Calculated properties

strained cells' levels (r2SCAN, without spin-orbit coupling) run on SiTeS (space group P-1), temperature: 600, bands: hse06, carriers: holes, doping: 19 finished: deformation potential E_def of the valence band = 0.6 eV
r2SCAN+U run on Ho₃WO₇ (space group C222₁) finished: G-modulus = 60 GPa, Young modulus = 159 GPa
r2SCAN meta-GGA run on Pm₃Tm (space group P6₃/mmc) finished: atomic volume = 34.3 Å3/atom
Boltzmann equation in r2SCAN run on BiZnO3 (space group R3) finished: ratio of coherence conductivity κc to total lattice thermal conductivity κL at 300 K (BTE with the r2SCAN functional) = 27.77 %, ratio of largest to smallest principal lattice thermal conductivity at 300 K from the phonon Boltzmann equation at the r²SCAN level = 1.08, minimum principal component of κph(300 K) from the BTE at the r²SCAN level = 1.90 W m⁻¹ K⁻¹, average relative linewidth ⟨Γ/ω⟩ at 300 K from the r2SCAN phonon Boltzmann equation = 6.91 %, orientation-averaged phonon thermal conductivity at 300 K from r²SCAN Boltzmann transport calculations = 1.99 W m⁻¹ K⁻¹
r2SCAN+rVV10 run on MoSn₂(10-10) (space group P6₂22) finished: surface energy γ = 1.45 J m-2
r2SCAN meta-GGA run on HoCoSi₂ (space group Cmcm) finished: bandwidth of hyperbolic dispersion = 0.00 eV, CIELAB chroma C*ab = 2, lightness index L* = 69.3, a* = 2, CIE 1976 colour parameter b* = 0.0, minimum plasma energy over polarizations = 2.79 eV
r2SCAN meta-GGA run on Mg₆Cu₁₆Si₇ (space group Fm-3m) finished: magnetic moment per atom = 0.00 μ_B/atom
HSE06 hybrid DFT run on Mg₂AlCr₃S₈ (space group R-3m) finished: calculated direct band gap = 3.14 eV
r2SCAN+rVV10 run on Zr₅Sn₃Si(11-20) (space group P6₃/mcm) finished: vacuum work function = 4.11 eV
r2SCAN meta-GGA run on HoNiSb₂ (space group P4/nmm) finished: bandwidth of hyperbolic dispersion = 0.00 eV, CIELAB chroma C*ab = 12, lightness index L* = 72, a* = 6, CIE 1976 colour parameter b* = -10, minimum plasma energy over polarizations = 2.65 eV
r2SCAN+rVV10 run on Cs₄NbO₄(1 1 0) (space group I-4) finished: surface energy γ = 0.15 J m-2
r2SCAN meta-GGA run on Sr2CaTeO6 (space group P21/c), (10-2) surface (remark: perhaps lowered by a distortion) finished: surface energy γ = 1.29 J m-2
r2SCAN+U with independent particles and r2SCAN+U's gap, at 589 nm run on In₃CrO₆ (space group Ia-3), gap: own, wavelength: 589, thickness: 500 finished: refractive index at 589 nm (for photon energies below the direct gap) = 2.227, refractive-index anisotropy Δn at 589 nm (when below the direct energy gap) = 0.000
r2SCAN+rVV10 run on BaNdGaO₄ (space group P2₁2₁2₁) finished: enthalpy of formation = -3.03 eV atom⁻¹
r2SCAN meta-GGA run on Ni₂Rh(1 1 0) (space group Immm) finished: surface energy γ = 2.03 J m-2
MPB, on r2SCAN with the gap of HSE06 run on Mg₂TeO₅ (space group C2/c) finished: short-wavelength limit of anomalous group-velocity dispersion in a waveguide = 622 nm